With PBEsol, we obtain for the dilute limit of Sb doping in HfRuGe$_2$ in No. 55 a solution energy of Sb on the Ge site of 0.46 eV, a solution energy of Sb on the Ge site at saturation of 0.57 eV and a relaxation volume of Sb on the Ge site of 6.0 Å3.